alpha-quartz GeO2, complex of an Y atom occupying a Ge lattice site and an Y atom occupying a Ge lattice site (YGe–YGe), charge -1, spin 1/2, about C1 symmetry, nucleus: Ge with 4 O at 1.73 to 1.77 Å, 2.81 Å from the atom with the most spin
functional: HSE06
remark: this charge is never the stable one
⁷³Ge quadrupolar coupling constant: -24.5 MHz
electric field gradient asymmetry parameter: 0.52
net spin within the atom's Voronoi cell: -0.003 electrons
PAW-sphere s spin population of the atom: -0.001 electrons
l = 1 component of the spin population in the atom's PAW sphere: -0.002 electrons